Simulation summary

[PBEsol on HSE06 geometries] C (Fd-3m), S on C's site, charge +1, spin 1/2, about C3v symmetry, nucleus: C with 4 C at 1.53 to 1.54 Å, 3.82 Å from the atom with the most spin, mean of 3 alike: isotropic ¹³C hyperfine coupling constant = 17.5 MHz, axial component b of the carbon-13 hyperfine tensor (A∥ = a + 2b) = 1.23 MHz, atomic spin population (Voronoi partitioning) = 0.011 electrons
[PBEsol on HSE06 geometries] 4H-SiC (P63mc), P on C's site next to P on Si's site, 4H polytype, charge +1, spin 1/2, on the hexagonal site of C and the quasi-cubic site of Si, about Cs symmetry, nucleus: C with 1 P at 1.79 Å and 3 Si at 1.90 to 1.93 Å, 1.79 Å from the atom with the most spin, mean of 2 alike (remark: this charge is never the stable one): isotropic ¹³C hyperfine coupling constant = 19.8 MHz, axial component b of the carbon-13 hyperfine tensor (A∥ = a + 2b) = 1.74 MHz, atomic spin population (Voronoi partitioning) = 0.027 electrons